Calculated properties

formula	case	functional	remark	post-impact energy of the relaxed slab and all species leaving it, kinetic energy excluded, with respect to the original slab and the isolated projectile [eV]
monolayer of MoS2	one impact of a neutral 50 eV Ar atom, incident along the normal, aimed at a point 0.1 Å from the highest atom, which is S, on a line that passes 0.10 Å from S at the top and 1.73 Å from Mo 1.6 Å below the top, slab at 0 K	RPBE on r2SCAN geometries	not checked against measurements; one trajectory, not a mean	5.08
clean m-HfO₂(1̄11)	one impact of a neutral 25 eV Cl atom, incident along the normal, aimed at a point 0.1 Å from the highest Hf atom, on a line that passes 1.69 Å from O at the top and 0.10 Å from Hf 0.9 Å below the top, slab at 0 K	DFT (r2SCAN)	not checked against measurements; one trajectory, not a mean; too near zero to tell its sign	0.11
rearranged form of amorphous SiO2 with F	one impact of a neutral 25 eV Ar atom, incident along the normal, on a line that passes 0.56 Å from F 1.4 Å below the top and 0.92 Å from Si 2.3 Å below the top, slab at 0 K	r2SCAN+rVV10 on r2SCAN geometries	not checked against measurements; one trajectory, not a mean; a learned potential made the glass	3.62
clean (100) surface of silicon with buckled dimers in a p(2×2) arrangement	one impact of a neutral 15 eV Ar atom, incident along the normal, on a line that passes 1.79 Å from Si at the top and 0.84 Å from Si 1.4 Å below the top, slab at 0 K	DFT (r2SCAN)	not checked against measurements; one trajectory, not a mean; too near zero to tell its sign	0.01